Calculated properties

compound & system & method & shortest central atom–ligand distance d(Si–F) [Å] & longest Si(center)–F(ligand) distance [Å] & shortest central atom–ligand distance d(Si–N) [Å] & longest Si(center)–N(ligand) distance [Å] & smallest F–Si–F bond angle [deg] & maximum bond angle θ(F-Si-F) [deg] \\
\hline
gaseous SiF3(iPr-amd)⁺ & doublet, cation of: (N,N'-diisopropylacetamidinato)trifluorosilane & ωB97X-D3(BJ) & 1.578 & 1.591 & 1.885 & 2.038 & 101 & 118 \\